Simulation summary

At the r²SCAN on HSE06 geometries level, a Li-for-Al substitution complexed with a Sc-for-Al substitution in AlN (charge +1, spin 3/2, about Cs symmetry, nucleus: Al with 4 N at 1.85 to 1.91 Å, 1.91 Å from the atom with the most spin, mean of 2 alike) (remark: the isotropic part lacks core polarization) shows a ²⁷Al isotropic hyperfine coupling constant of -8.47 MHz and a ²⁷Al dipolar hyperfine coupling b (A$_∥$ = a$_{iso}$ + 2b) of 0.38 MHz.